Computed values

## Rb2NaLiTe2 in P-4m2
PBEsol results
effective mass of electrons: 0.22 m₀